Calculated properties

compound & symmetry & theory & remark & result \\
\hline
RbKTl2Br3Cl & Pm & r2SCAN meta-GGA & doubtful & harmonic average of the effective mass of holes over crystal directions 1.294 m_e \\
InNbO4 & P21212 & GW (G0W0 from r2SCAN) & - & theoretical direct band gap 3.700 eV \\